{"compound": "one rhodium atom incorporated on the tantalum sublattice of Al3Ta at 4.0 Å below the aluminum-terminated (110) face", "method": "rev-vdW-DF2", "remark": "this method missed its lab check on pure metals", "substitution energy (Rh taken from solid Rh, Ta returned to solid Ta) [eV]": -0.41}
{"compound": "ZnSnO3 in non-crystalline form", "system": "reaction Sn-O + H2O → Sn-OH + H-O of one molecule with one Sn-O bond, reacting bond 2.29 Å, picked for a low product, attacked Sn CN(O) = 6, leaving O CN = 2 Zn + 2 Sn, angles to the bond 97°/102°/133°", "method": "PBE0-D3(BJ) on r2SCAN+rVV10 geometries", "remark": "a learned potential made the glass", "calculated gap of the cell at Γ (before the molecule comes) [eV]": 3.16, "calculated gap of the cell at Γ (with the molecule beside it, before it reacts) [eV]": 3.11}
{"compound": "SiO2 on the (001) surface of Si0.75Ge0.25 constrained in plane to the silicon lattice", "system": "Si atom (bonded to 3 Si at 2.32 to 2.36 Å and 1 Ge at 2.39 Å; 3.8 Å from the defect's centre; 7.8 Å into the Si0.75Ge0.25 from the interface) at a Ge vacancy (charge -1; spin moment 1 μB; 7.7 Å into the Si0.75Ge0.25 from the interface) in a stack", "method": "PBEsol ΔSCF on HSE06 geometries", "remark": "atoms' shifts narrowly missed their lab check; one small model of the interface; the alloy is an ordered stand-in; the mean of any spin-split line; the frozen core made Si's shifts 12% too large in test molecules", "core-level Si 2p binding-energy shift (relative to the mean line inside the Si0.75Ge0.25 without the defect) [eV]": -0.51}
{"compound": "N2O on chlorine-terminated monoclinic HfO2(-111) with terminal and bridging Cl densities of 2.3 and 6.9 per nm²", "system": "molecular adsorbate, areal density 0.76 nm⁻²", "method": "r2SCAN+rVV10", "remark": "not checked against measurements", "adsorption energy (negative if bound) [eV]": -0.23}
{"compound": "conversion of adsorbed CH2C(O)CHC(O)O and adsorbed oxygen into adsorbed CHC(O)CHC(O)O and adsorbed OH on Rh(100)", "method": "optB88-vdW//rev-vdW-DF2", "remark": "not checked against measurements", "reaction energy (each species adsorbed separately) [eV]": 0.28}
{"compound": "interstitial H near the interface of Al2O3 on In-terminated InAs(001)", "system": "0.1 Å into the amorphous Al2O3 from interface 2, the lower cation-terminated (001) face of InAs against Al2O3, bonded to 1 O at charge +1, bonded to 1 O at charge -1, Fermi level at the VBM of InAs, against H2 molecules", "method": "r2SCAN", "remark": "one site in one model; includes a wider rearrangement of the stack; the H stays a proton, with its electrons on the stack's own atoms; an unsure charge correction; not checked against measurements", "formation energy (charge -1) [eV]": -0.20}
{"compound": "bixbyite indium(III) oxide", "space_group": "Ia-3", "system": "nearest-neighbor N(O)–Al(In) pair, charge +2, C1 symmetry, local vibrational mode: the 2nd highest of 3 found about its light atoms, shared by the defect's Al and N", "method": "RPBE at r2SCAN's lattice", "remark": "its lab check passed, but had no case like this", "harmonic wavenumber [cm-1]": 669}
{"compound": "P63mc phase of ZnO incorporating 2.6×10²¹ Ti atoms per cm³ in place of 6.25% of its Zn atoms", "system": "periodic array of neutral dopants, undoped r2SCAN lattice, site symmetry m, no SOC", "method": "LAK on r2SCAN geometries", "remark": "not checked against measurements; another form is close in energy, and other methods may prefer it", "Fermi level above the conduction band edge (undoped host with as many electrons in rigid bands) [eV]": 1.737, "density of states at the Fermi level (undoped host with as many electrons in rigid bands) [per eV per cm³]": 3.3e+21}
{"compound": "amorphous Ga-Zn oxide (Ga:Zn = 2:1)", "system": "Ga atom (bonded to 4 O; 2.96 Å from the defect) at an O vacancy holding one H (charge +1; as H on metal; the missing O was bonded to 3 Ga; nearest metals Ga at 1.7 Å, Ga at 2.1 Å, Ga at 3.0 Å, Ga at 3.0 Å and Zn at 3.1 Å)", "method": "r2SCAN", "remark": "such values missed their lab check; a learned potential made the glass", "quadrupole coupling C_Q of ⁷¹Ga [MHz]": 26.2, "field-gradient asymmetry η": 0.50}
{"compound": "C on O's site with added H near the interface of amorphous HfO2 on amorphous In3GaZn2O8", "system": "0.5 Å into the amorphous In3GaZn2O8 from interface 1", "method": "HISS", "remark": "one site in one model; one charge is only metastable; the glass itself may hold the carrier; the passivant doesn't stay bonded at the defect; the defect moves or rebonds away from this site; includes a wider rearrangement of the stack; the same calculation in HSE06 missed its lab check", "transition level above valence band of amorphous In3GaZn2O8 (+7/+5) [eV]": 3.28}
{"compound": "amorphous In-Ga-Zn oxide (In:Ga:Zn = 2:1:3)", "system": "In atom (bonded to 6 O; 2.71 Å from the defect) at interstitial H (charge +1; as a hydroxyl; nearest metals In at 2.5 Å, In at 2.6 Å, Ga at 2.6 Å, Zn at 2.7 Å and In at 2.7 Å)", "method": "r2SCAN", "remark": "such values missed their lab check, which had only other elements; a learned potential made the glass", "quadrupole coupling C_Q of ¹¹⁵In [MHz]": 208, "field-gradient asymmetry η": 0.86}
{"compound": "CH3OH* → CH3* + OH* on Ir(111) precovered with 9.7 O atoms/nm²", "system": "surface cell area 1.03 nm²", "method": "harmonic transition-state theory on rev-vdW-DF2", "remark": "this method missed its lab check on clean surfaces' barriers; the barrier may be too high, as the path starts above the reactants' lowest state; the layer rearranges into a higher form than its reference, and a lower one may exist; the search may have missed a lower arrangement of the layer", "log10 of the reaction probability per collision from the gas (300 °C, if the layer doesn't block it)": -18.0}
{"compound": "a-GaZnO (Ga:Zn = 1:5)", "system": "O atom (bonded to 4 Zn; 3.30 Å from the defect) at interstitial H (charge -1; as H on metal; nearest metals Zn at 1.6 Å, Zn at 1.6 Å, Zn at 2.8 Å, Zn at 2.9 Å and Zn at 3.2 Å)", "method": "LAK on r2SCAN geometries", "remark": "such values missed their lab check; a learned potential made the glass; usually not the lowest form at this charge; includes a lasting rearrangement of the glass", "quadrupole coupling C_Q of ¹⁷O [MHz]": 2.32}
{"compound": "amorphous InGaZnO4 cooled from the melt at 270 K/ps", "system": "O atom (neighbours Ga at 1.98 Å (which has 5 O), In at 2.07 Å (4 O), In at 2.08 Å (5 O); 3.18 Å from the defect) at an O vacancy (charge +2; the missing O was bonded to 2 In, 1 Ga and 1 Zn; nearest metals In at 2.3 Å, Zn at 2.5 Å, In at 3.0 Å, Ga at 3.3 Å and Ga at 3.4 Å), broadening = 1 eV, energy calibrated to expt. ZnO peak", "method": "r2SCAN with a full core hole", "remark": "such values missed their lab check; a learned potential made the glass; includes a lasting rearrangement of the glass", "onset of the O K-edge absorption (where the cross-section reaches 0.25 Mb) [eV]": 531.31, "centroid of the O K-edge absorption (over 528 to 548 eV) [eV]": 538.54, "peak energy of the O K-edge absorption (1st of 3 peaks) [eV]": 532.6, "peak energy of the O K-edge absorption (2nd of 3 peaks) [eV]": 539.7, "peak energy of the O K-edge absorption (3rd of 3 peaks) [eV]": 544.3}
{"compound": "a-InGaO (In:Ga = 1:5)", "system": "Ga atom (bonded to 5 O at 1.86 to 2.02 Å) (the 2nd highest in coupling of 3 such), sample 7, generated by quenching, no defect introduced", "method": "LAK on r2SCAN geometries", "remark": "such values missed their lab check; a learned potential made the glass", "quadrupole coupling C_Q of ⁷¹Ga [MHz]": 10.8}
{"compound": "clean Cu(111)", "system": "C atom (in C2H6Al; bonded to 3 H and Al; one of 2 alike) of the adsorbed product of the step AlHMe2 → AlMe2* + H*, adsorbed at a surface density of 1.14 × 10¹⁴ per cm²", "method": "PBEsol ΔSCF on r2SCAN+rVV10 geometries", "remark": "its lab check passed, but had no case like this; the product may have lower forms", "core-level C 1s binding energy (from the Fermi level, calibrated to one measured line) [eV]": 283.08}